DFT (r2SCAN) gives the (11-20) surface of Ta2Nb2CN3 [P-3m1] (6.1 Å film) a calculated band-gap energy of 0.00 eV. HSEsol gives trigonal Fe2CoNi3(11-20) [P-3m1, No. 164] (d_slab = 6.2 Å) (remark: doubtful: the cells may be in different spin or electronic states, so their differences needn't come from the stated change) a work function of 4.15 eV. DFT (PBEsol) predicts that In substituting for Sn (site 1 of 2) in YRu4Sn6 [I-42m] (1 in 18) has an energy of substitution of 0.90 eV. r2SCAN+rVV10 gives rhombohedral RuPt2Al4 [R-3m, No. 166] a density of electronic states g(E) within roughly 0.2 eV on either side of the Fermi level of 0.254 states/eV per atom.